Compound, Space group, Functional, Shear modulus (Hill average) [GPa], Young's modulus (Hill average) [GPa], Elastic constant C11 [GPa], Elastic constant C12 [GPa], Elastic constant C13 [GPa], Elastic constant C33 [GPa]
Al₂NiRu₂, I4mm, PET-OMat-S (machine-learned potential), 84.99, 222.2, 254.4, 155.1, 162.6, 261.9